Calculated properties

pristine (-111) facet of m-ZrO2, surface Zr atom (bonded to 6 O and H, and to N of the adsorbate; 1.3 Å below the adsorbate-free surface's top heavy atom) beside the adsorbed product of the step SiMe3(NMe2) → SiMe3* + NMe2*, coverage 0.75 per nm² by r2SCAN on r2SCAN+rVV10 geometries (remark: the product may have lower forms) => Bader charge on Zr in the ground state 2.60 e, Q_Bader of Zr (final state, incl. core-hole charge) 2.61 e